Computed values

Task: estimate the hybrid DFT (HSE06) result for the point defect V_Pd× (site 2 of 5) in Ag1 Hf1 Pd14 (P4/mmm, tetragonal) (periodic cell with 32 atoms).
Answer: density of states within about 0.4 eV of the Fermi level 0.747 states/eV per atom